First-principles data

## N$_{2}$S$_{2}$Sr$_{5}$ (C2/m)
r2SCAN+rVV10 results
theoretical band gap: 1.08 eV

## Rb2KPuF6 (P21/c)
DFT-HSE06 results
theoretical band gap: 3.63 eV

## Cu$_{12}$La$_{2}$Ni$_{5}$ (R-3m)
DFT-r2SCAN results
theoretical band gap: 0.00 eV

## TlPdPaS3 (Cmcm)
DFT-HSE06 results
theoretical band gap: 1.27 eV